Calculated properties

Within r2SCAN+rVV10, F-43m SiC(111)B on Fm-3m HfO2(111) is found to have a work of separation (WoS) of 1.27 J/m^2, a d_min (film–substrate) of 1.69 angstrom and an interfacial dipole energy of 1.97 eV.
cubic In₂O₃(100) on tetragonal Cu₂ZnGeS₄(001) was studied in r2SCAN+rVV10, where its work of separation (WoS) equals 0.67 J/m^2 and its interfacial dipole energy equals 0.80 eV.
Within r2SCAN+rVV10, cubic Cu₃TaS₄(110) on orthorhombic LaFeO₃(100) is found to have a work of separation (WoS) of 1.11 J/m^2 and an interfacial dipole energy of 2.60 eV.
Within r2SCAN+rVV10, hexagonal CuS(0001) on tetragonal Mo₃B₂(110) is found to have a work of separation (WoS) of 3.07 J/m^2, a d_min (film–substrate) of 2.38 angstrom and a ΔΦ (CuS relative to Mo₃B₂) of 0.64 eV.
Within r2SCAN+rVV10, cuprite Cu₂O(110) on rhombohedral TlBiS₂(101̄4) is found to have a work of separation (WoS) of 1.22 J/m^2.
Within r2SCAN+rVV10, tetragonal NbP(001) on cubic Cs₂PbCl₆(100) (remark: this method failed a lab check: work of separation) is found to have a work of separation (WoS) of 1.02 J/m^2.
the α-cristobalite-structured SiO₂(001)–Rh(001) interface was studied in r2SCAN+rVV10 (remark: this method failed a lab check: a work of adhesion's change between two substrates), where its interfacial cleavage energy equals 0.72 J/m^2, its adhesion work (no more than twice the surface energy of the metal) equals 0.72 J/m^2 and its contact angle equals 140 degrees.
β-Mg₂V₂O₇(001) on cubic Y₃Al₅O₁₂(110) was studied in r2SCAN+rVV10, where its work of separation (WoS) equals 1.52 J/m^2 and its interfacial dipole energy equals -0.45 eV.
Within r2SCAN+rVV10, hexagonal MoN(101̄0) on rhombohedral LiPb(101̄1) (remark: the work of separation and contact potential missed their lab checks) is found to have a work of separation (WoS) of 1.49 J/m^2 and a ΔΦ (MoN relative to LiPb) of 2.09 eV.
Within r2SCAN+rVV10, P63mc MoN(10-10) on R-3m NaLuS2(10-14) (remark: this method failed a lab check: work of separation) is found to have a work of separation (WoS) of 0.73 J/m^2.
tetragonal Ga₂AsP(001) [zincblende (100)] on cubic AlP(100), fit 2 was studied in r2SCAN+rVV10, where its interfacial separation energy per unit area equals 3.00 J/m^2.
Within r2SCAN+rVV10, cubic ZnGa₂O₄(100) on tetragonal TmOI(001) is found to have a work of separation (WoS) of 0.35 J/m^2, a d_min (film–substrate) of 2.84 angstrom and an interfacial dipole energy of 0.74 eV.
P21/m In6S7(001) on P4mm BaTiO3(210) was studied in r2SCAN+rVV10, where its work of separation (WoS) equals 1.00 J/m^2 and its interfacial dipole energy equals 1.56 eV.
Within r2SCAN+rVV10, the α-cristobalite-structured SiO₂(111)–CuPd(110) interface (remark: this method failed a lab check: a work of adhesion's change between two substrates) is found to have an interfacial cleavage energy of 0.32 J/m^2, an adhesion work (no more than twice the surface energy of the metal) of 0.32 J/m^2 and a contact angle of 147 degrees.
P21/c Ba2Bi2O5(100) on F-43m BeSe(111)A was studied in r2SCAN+rVV10, where its work of separation (WoS) equals 0.96 J/m^2, its d_min (film–substrate) equals 1.52 angstrom and its interfacial dipole energy equals -1.36 eV.
Within r2SCAN+rVV10, tetragonal NbP(001) on cubic NdSe(100) (remark: the work of separation and contact potential missed their lab checks) is found to have a work of separation (WoS) of 1.56 J/m^2 and a ΔΦ (NbP relative to NdSe) of 2.06 eV.
Within r2SCAN+rVV10, MAX-phase Ti₂AlN(0001) on cubic Cu₃NbS₄(110) (remark: this method failed a lab check: work of separation) is found to have a work of separation (WoS) of 2.96 J/m^2.
cubic ZnAl₂O₄(111) on rocksaline MgMoN₂(0001) was studied in r2SCAN+rVV10, where its work of separation (WoS) equals 4.39 J/m^2 and its interfacial dipole energy equals 1.19 eV.
Within r2SCAN+rVV10, orthorhombic BaAu₂P₄(111) on orthorhombic Sb₂S₃(100) is found to have a work of separation (WoS) of 0.57 J/m^2 and an interfacial dipole energy of -0.73 eV.
hexagonal AuSn(101̄1) on monoclinic CuNbO₃(110) was studied in r2SCAN+rVV10 (remark: this method failed a lab check: work of separation), where its work of separation (WoS) equals 0.63 J/m^2.
tetragonal NbAs(001) on monoclinic Sc₂Si₂O₇(010) was studied in r2SCAN+rVV10 (remark: this method failed a lab check: work of separation), where its work of separation (WoS) equals 0.56 J/m^2.
Within r2SCAN+rVV10, P-62m TaN(10-10) on Pmc21 AlInN2(100) [wurtzite (11-20)] (remark: this method failed a lab check: work of separation) is found to have a work of separation (WoS) of 2.66 J/m^2.
Within r2SCAN+rVV10, tetragonal CdGeAs₂(100) on hexagonal SrTa₄O₁₁(112̄0) is found to have a work of separation (WoS) of 0.75 J/m^2 and an interfacial dipole energy of 0.43 eV.
Within r2SCAN+rVV10, the LiGaO₂(100)–Mo(110) interface (remark: this method failed a lab check: a work of adhesion's change between two substrates) is found to have an interfacial cleavage energy of 1.85 J/m^2, an adhesion work (no more than twice the surface energy of the metal) of 1.85 J/m^2 and a contact angle of 117 degrees.
Within r2SCAN+rVV10, orthorhombic SrBi₂Ta₂O₉(100) on cubic LaAlO₃(110) is found to have a work of separation (WoS) of 1.27 J/m^2 and an interfacial dipole energy of -1.20 eV.
Within r2SCAN+rVV10, tetragonal Nb₂₁S₈(110) on rock-salt LiI(100) (remark: this method failed a lab check: work of separation) is found to have a work of separation (WoS) of 0.66 J/m^2.
Mo(110) on TiC(110) (rock salt structure) was studied in r2SCAN+rVV10, where its interfacial cleavage energy equals 4.81 J/m^2, its adhesion work (no more than twice the surface energy of the metal) equals 4.81 J/m^2 and its contact angle equals 65 degrees.
tetragonal NbAs(001) on orthorhombic W₂C(111) was studied in r2SCAN+rVV10 (remark: the work of separation and contact potential missed their lab checks), where its work of separation (WoS) equals 3.04 J/m^2 and its ΔΦ (NbAs relative to W₂C) equals 0.06 eV.
Within r2SCAN+rVV10, body-centered tetragonal In(101) on trigonal GeO₂(101̄0) (remark: this method failed a lab check: work of separation) is found to have a work of separation (WoS) of 0.97 J/m^2.
F-43m BP(111)B on Cmcm BaPdS2(110) was studied in r2SCAN+rVV10, where its work of separation (WoS) equals 0.74 J/m^2, its d_min (film–substrate) equals 1.82 angstrom and its interfacial dipole energy equals 2.15 eV.
Within r2SCAN+rVV10, TaN(101̄0) (P6̄2m) on cubic CdTe(110) (remark: this method failed a lab check: work of separation) is found to have a work of separation (WoS) of 1.55 J/m^2.
Within r2SCAN+rVV10, tetragonal AgGaSe₂(101) on chalcopyrite MgGeP₂(101), fit 2 is found to have an interfacial separation energy per unit area of 0.88 J/m^2 and a dipole at the interface of 0.52 eV.